We ran mBEEF on C2P2O6S2 (C2/c) (at 6 GPa) and found that its conduction-band effective mass is 1.24 mₑ.